Computed values

Al₄SiC₄ (P6₃mc) (+2.25% uniaxial strain along [11-20], other dimensions held) was studied in r2SCAN, where its frequency of the lowest Γ-point optical mode (negative values denote imaginary frequencies) equals 84.59 cm^-1, its one-third of the trace of the high-frequency dielectric tensor equals 7.223 and its n∞ (orientational average) equals 2.688.